Sc4Ir3 (R-3), (10-11) surface / r²SCAN / surface energy σ: 1.58 J/m2
Heusler MgNi2Sn / r²SCAN / G: 55 GPa / modulus of elasticity in tension: 144 GPa
Y(CO3)2 (#122) / r²SCAN / max. atomic moment: 0.13 Bohr magnetons / saturation magnetisation μ_0M_s: 0.11 T / absolute value of the spin polarization at E_F: 100 % / energetic preference for ferromagnetism over the lowest-lying alternative ordering: 42 meV per magnetic atom
Mo3Zn2N (P4132) / r2SCANh / net magnetization: 0.00 Bohr magnetons per atom